Calculated properties

OH-covered a-SiO$_{2}$ with 4.1 OH nm⁻², reaction O-H* + O-Si(SiCl3)Cl2* → (O)2Si(SiCl3)Cl* + HCl (later ligand exchange; following O-H* + Si2Cl6 → O-Si(SiCl3)Cl2* + HCl; the grafted Si is bonded to one O of the surface; SiCl3 = trichlorosilyl), 1.45 nm² cell | transition-state theory on HSE06-D3(BJ)//r2SCAN+rVV10 (remark: r2SCAN+rVV10 missed its lab check on barriers; may be largely strain; one patch of a glass that a learned potential made) | log10 of k in 1/s for the activated step at a temperature of 100 °C -12.1 | log10 of k in 1/s for the activated step at a temperature of 200 °C -7.1 | log10 of k in 1/s for the activated step at a temperature of 300 °C -3.8 | log10 of k in 1/s for the activated step at a temperature of 400 °C -1.5
clean (001) surface of germanium with 2×1 periodicity, reaction BH3(g) → BH2* + H* (dissociative adsorption) at the two atoms of one dimer (bare Ge and bare Ge), 2.56 nm² cell | transition-state theory on rev-vdW-DF2//r2SCAN+rVV10 (remark: r2SCAN+rVV10 missed its lab check on barriers) | common logarithm of the rate constant in s⁻¹ for the adsorbed reactant to cross the barrier at 300 °C 11.7 | common logarithm of the rate constant in s⁻¹ for the adsorbed reactant to cross the barrier at 400 °C 11.9 | common logarithm of the rate constant in s⁻¹ for the adsorbed reactant to cross the barrier at 500 °C 12.1
(2×1) phase of H-covered Si(001), reaction Si2H6(g) + H* → Si2H5* + H2(g) (exchange with a surface group; the molecule's Si atom gives one of its own H atoms to the leaving group, and takes the surface's) at a surface Si atom, 2.36 nm² cell | transition-state theory on HSE06-D3(BJ)//r2SCAN+rVV10 (remark: not checked against measurements) | common logarithm of the rate constant in s⁻¹ for the adsorbed reactant to cross the barrier at 800 °C 3.7 | common logarithm of the rate constant in s⁻¹ for the adsorbed reactant to cross the barrier at 1000 °C 5.4
(2×1) phase of H-covered Si(001), reaction H* + H* → H2(g) (recombinative desorption) at neighbouring atoms of two dimers in one row (Ge-H and Ge-H), 2.36 nm² cell | transition-state theory on r2SCAN+rVV10 (remark: this method missed its lab check on barriers) | log10 of k in 1/s for the activated step at a temperature of 400 °C 1.7 | log10 of k in 1/s for the activated step at a temperature of 600 °C 4.6 | log10 of k in 1/s for the activated step at a temperature of 800 °C 6.4 | log10 of k in 1/s for the activated step at a temperature of 1000 °C 7.7